First-principles data

When one P atom captured by the N monovacancy in orthorhombic MoN (molybdenum mononitride) (Pnma) is calculated with r²SCAN+rVV10 on rescaled r²SCAN geometries (remark: not checked against measurements; the small cell strains the interstitial, raising its energy), the log10 of the vacancies per host atom needed to trap half of the P (100 °C) is -60.7, the log10 of the vacancies per host atom needed to trap half of the P (400 °C) is -33.5 and the log10 of the vacancies per host atom needed to trap half of the P (800 °C) is -20.9.